DFT results

Ba2 Cu1 O3 (Immm, No. 71), molybdenum substitutional on copper (Mo_Cu), 1/5 substitution
functional: r²SCAN
density of states within about 0.4 eV of the Fermi energy: 0.187 states/eV per atom

Pd3Cu5 (Cmmm)
functional: HSE06
density of states within about 0.4 eV of the Fermi energy: 0.229 states/eV per atom

delafossite PdCoO2, calcium substitutional on palladium (Ca_Pd), 1/7 substitution
functional: vdW-DF3-opt1
density of states within about 0.4 eV of the Fermi energy: 0.432 states/eV per atom

B8 Co7 Ni1 (Pm, No. 6), neutral oxygen interstitial (O_i), 32-atom simulation cell
functional: HSE06
remark: doubtful: the average over energy may be far from the value at the Fermi level itself, and can even change the other way
density of states within about 0.4 eV of the Fermi energy: 0.180 states/eV per atom

PuCl3 (P63/m)
functional: optPBE-vdW
remark: doubtful
density of states within about 0.4 eV of the Fermi energy: 1.431 states/eV per atom
DOS spin polarization near E_F: 100 %

ordered TaWS3.5Te0.5 (P3m1, No. 156), neutral antisite tellurium on the sulfur sublattice (Te_S) (site 3 of 7), 36-atom simulation cell
functional: optB88-vdW
density of states within about 0.4 eV of the Fermi energy: 0.446 states/eV per atom

Cu7 P1 (Fm-3m, No. 225)
functional: r²SCAN
density of states within about 0.4 eV of the Fermi energy: 0.260 states/eV per atom

WTi3O8 (Pmm2), neutral F interstitial, 24-atom cell
functional: HSE06
density of states within about 0.4 eV of the Fermi energy: 0.067 states/eV per atom
DOS spin polarization near E_F: 58.37 %
net spin magnetic moment per cell: 2.999 Bohr magnetons
largest on-site spin moment: 0.573 Bohr magnetons

1T-hafnium(IV) telluride, magnesium substitutional on hafnium (Mg_Hf), Mg doping level: 11.1%
functional: HSE06
density of states within about 0.4 eV of the Fermi energy: 0.249 states/eV per atom

C1 Mo1 N1 Ta1 (P-3m1, No. 164)
functional: HSE06
density of states within about 0.4 eV of the Fermi energy: 0.213 states/eV per atom

Ni2 Pd1 V4 (Cmmm, No. 65)
functional: mBEEF
density of states within about 0.4 eV of the Fermi energy: 1.054 states/eV per atom

Zr2PdAu (P4/mmm), neutral Au vacancy, 32-atom cell
functional: MVS
density of states within about 0.4 eV of the Fermi energy: 1.017 states/eV per atom